Calculated properties

| Formula | Symmetry | Theory | Remark | Result | experimental value |
|---|---|---|---|---|---|
| ZnCo | P6/mmm, no. 191 | PET-OMat-S (machine-learned potential) | - | shear modulus (Hill average) 50.23 GPa; Young's modulus (Hill average) 130.3 GPa; elastic constant C11 207.1 GPa; elastic constant C12 100.6 GPa; elastic constant C13 40.16 GPa; elastic constant C33 197.6 GPa | - |
| Cs2GeCS | P-6m2, no. 187 | PET-OMAD-S (machine-learned potential) | - | shear modulus (Hill average) 17.33 GPa; Young's modulus (Hill average) 44.08 GPa; elastic constant C11 79.95 GPa; elastic constant C12 23.24 GPa; elastic constant C13 3.12 GPa; elastic constant C33 73.87 GPa | - |
| SnCa6GeO2 | Fm-3m, no. 225 | PBE | doubtful | shear modulus (Hill average) 46.69 GPa; Young's modulus (Hill average) 109.3 GPa; Poisson's ratio (Hill average) 0.170; longitudinal speed of sound in a polycrystal 5.828 km/s; transverse speed of sound in a polycrystal 3.674 km/s; elastic Debye temperature 427.9 K | - |
| Zr2Hf2Si4Se3S | I4mm, no. 107 | PBE | doubtful | shear modulus (Hill average) 62.15 GPa; Young's modulus (Hill average) 147.2 GPa; Poisson's ratio (Hill average) 0.185; longitudinal speed of sound in a polycrystal 4.827 km/s; transverse speed of sound in a polycrystal 3.002 km/s; elastic Debye temperature 372.6 K | - |
| ZnHg3Cd2Se6 | Cm, no. 8 | PET-MAD-S 1.6 (machine-learned potential) | - | shear modulus (Hill average) 15.19 GPa; Young's modulus (Hill average) 41.28 GPa; Poisson's ratio (Hill average) 0.359 | - |
| SrTa2NbC6 | Cm | PET-MAD-S 1.6 (machine-learned potential) | - | shear modulus (Hill average) 52.42 GPa; Young's modulus (Hill average) 142.3 GPa; highest zone-centre vibration of the computed cell 1402 cm⁻¹; energy of mixing from SrNb3C6 and SrTa3C6 in the R3m structure -1.776 meV/atom | - |
| Al6As2PSb3 | Pmm2, no. 25 | PET-OMat-S (machine-learned potential) | - | shear modulus (Hill average) 33.16 GPa; Young's modulus (Hill average) 83.54 GPa; highest zone-centre vibration of the computed cell 396.9 cm⁻¹; energy of mixing from Al2AsSb and Al2PSb in the Pmm2 structure 0.998 meV/atom; Poisson's ratio (Hill average) 0.260; Vickers hardness (empirical estimate) 5.008 GPa | - |
| In2CTe | R3m, no. 160 | PET-OMAD-S+D3(BJ) (machine-learned potential) | - | shear modulus (Hill average) 18.93 GPa; Young's modulus (Hill average) 51.52 GPa; elastic constant C11 114.2 GPa; elastic constant C12 38.90 GPa; elastic constant C13 31.23 GPa; elastic constant C33 123.6 GPa | - |
| SnSiC2 | P6_3mc, no. 186 | SevenNet-l3i5 (machine-learned potential) | - | shear modulus (Hill average) 90.72 GPa; Young's modulus (Hill average) 227.6 GPa; elastic constant C11 278.6 GPa; elastic constant C12 113.3 GPa; elastic constant C13 65.06 GPa; elastic constant C33 345.7 GPa | - |
| Mo4S7Se | P3m1, no. 156 | GFN1-xTB (tight binding) | doubtful: it relaxed to a cell whose proportions differ from the given one's by over 8% | shear modulus (Hill average) 23.69 GPa; Young's modulus (Hill average) 61.68 GPa; elastic constant C11 145.7 GPa; elastic constant C12 41.78 GPa | - |
| BiSbSe3 | R3m, no. 160 | PBE+D3(BJ) | - | shear modulus (Hill average) 25.30 GPa; Young's modulus (Hill average) 62.77 GPa; elastic constant C11 89.92 GPa; elastic constant C12 24.62 GPa; elastic constant C13 25.58 GPa; elastic constant C33 47.59 GPa | - |
| Cd4SnSiO8 | F-43m | SevenNet-l3i5 (machine-learned potential) | - | shear modulus (Hill average) 32.48 GPa; Young's modulus (Hill average) 90.05 GPa; highest zone-centre vibration of the computed cell 732.6 cm⁻¹; energy of mixing from Cd2SnO4 and Cd2SiO4 in the Fd-3m structure 10.98 meV/atom; Poisson's ratio (Hill average) 0.386; longitudinal speed of sound in a polycrystal 5.228 km/s | - |
| SnPdAg2 | Pmmn, no. 59 | PET-MAD-S 1.6 (machine-learned potential) | - | shear modulus (Hill average) 23.48 GPa; Young's modulus (Hill average) 65.10 GPa | - |
| In3AlSc2N6 | C2/m, no. 12 | PET-MAD-S 1.6 (machine-learned potential) | - | shear modulus (Hill average) 121.2 GPa; Young's modulus (Hill average) 304.3 GPa; Poisson's ratio (Hill average) 0.255; longitudinal speed of sound in a polycrystal 7.469 km/s; transverse speed of sound in a polycrystal 4.282 km/s; elastic Debye temperature 629.0 K | - |
| Cd8Te6SeS | F-43m, no. 216 | PET-OMAD-S (machine-learned potential) | - | shear modulus (Hill average) 12.64 GPa; Young's modulus (Hill average) 34.50 GPa; highest zone-centre vibration of the computed cell 231.8 cm⁻¹; energy of mixing from Cd4Te3Se and Cd4Te3S in the P-43m structure 0.553 meV/atom; Poisson's ratio (Hill average) 0.365; longitudinal speed of sound in a polycrystal 3.222 km/s | - |
| WGeSi | I4mm, no. 107 | PET-OMat-S (machine-learned potential) | - | shear modulus (Hill average) 138.2 GPa; Young's modulus (Hill average) 333.1 GPa; elastic constant C11 325.8 GPa; elastic constant C12 136.8 GPa; elastic constant C13 91.95 GPa; elastic constant C33 403.9 GPa | - |
| ferroelectric NbLiO3 | - | PBE | - | shear modulus (Hill average) 55.19 GPa; Young's modulus (Hill average) 140.5 GPa; elastic constant C11 182.7 GPa; elastic constant C12 57.78 GPa; elastic constant C13 58.72 GPa; elastic constant C33 213.9 GPa | shear modulus = 66.86 GPa (trigonal, single crystal, 298 K, Hill average of single-crystal constants, adiabatic, ultrasonic pulse), Young's modulus = 170 GPa, C11 = 203 GPa (trigonal, 298 K), C12 = 54.72 GPa (single crystal, 299 K), C13 = 75 GPa (single crystal), C33 = 245 GPa (single crystal) |
| Sn2CdZnO6 | R3, no. 146 | MACE-MPA-0 (machine-learned potential) | - | shear modulus (Hill average) 35.58 GPa; Young's modulus (Hill average) 97.75 GPa; highest zone-centre vibration of the computed cell 585.1 cm⁻¹; energy of mixing from CdSnO3 and ZnSnO3 in the R-3 structure 7.640 meV/atom; Poisson's ratio (Hill average) 0.374; longitudinal speed of sound in a polycrystal 5.129 km/s | - |
| BiK3O3 | P2_13, no. 198 | MACE-MPA-0 (machine-learned potential) | - | shear modulus (Hill average) 11.12 GPa; Young's modulus (Hill average) 28.80 GPa; elastic constant C11 35.81 GPa; elastic constant C12 17.09 GPa; elastic constant C44 12.48 GPa; Poisson's ratio (Hill average) 0.294 | - |
| Ni2RuCo2Si10 | Imm2, no. 44 | MACE-MPA-0 (machine-learned potential) | - | shear modulus (Hill average) 46.03 GPa; Young's modulus (Hill average) 127.1 GPa; highest zone-centre vibration of the computed cell 381.6 cm⁻¹; Poisson's ratio (Hill average) 0.380; longitudinal speed of sound in a polycrystal 6.881 km/s; transverse speed of sound in a polycrystal 3.023 km/s | - |
| Sb4S3Te3 | C2/m, no. 12 | PET-OMAD-S (machine-learned potential) | - | shear modulus (Hill average) 15.85 GPa; Young's modulus (Hill average) 39.81 GPa; Poisson's ratio (Hill average) 0.256; longitudinal speed of sound in a polycrystal 2.898 km/s; transverse speed of sound in a polycrystal 1.659 km/s; elastic Debye temperature 181.0 K | - |
| CsGeBr2Cl | Cm, no. 8 | PET-OMat-S (machine-learned potential) | - | shear modulus (Hill average) 5.37 GPa; Young's modulus (Hill average) 13.26 GPa; highest zone-centre vibration of the computed cell 233.9 cm⁻¹; energy of mixing from CsGeCl3 and CsGeBr3 in the R3m structure 1.127 meV/atom; Poisson's ratio (Hill average) 0.235; longitudinal speed of sound in a polycrystal 2.081 km/s | - |
| zinc-blende GaSb | F-43m | PET-OMat-S (machine-learned potential) | - | shear modulus (Hill average) 30.07 GPa; Young's modulus (Hill average) 73.96 GPa; elastic constant C11 74.12 GPa; elastic constant C12 31.41 GPa; elastic constant C44 37.81 GPa; Poisson's ratio (Hill average) 0.230 | shear modulus = 34 GPa (polycrystal, 298 K), Young's modulus = 88 GPa (zincblende, isotropic polycrystal average), C11 = 88.4 GPa (cubic, single crystal), C12 = 40.4 GPa (ZnS type, single crystal, adiabatic), C44 = 43.4 GPa, Poisson's ratio = 0.31 (zincblende) |
| In2Sc3N5 | C2/m, no. 12 | PET-MAD-S 1.6 (machine-learned potential) | - | shear modulus (Hill average) 124.8 GPa; Young's modulus (Hill average) 307.4 GPa | - |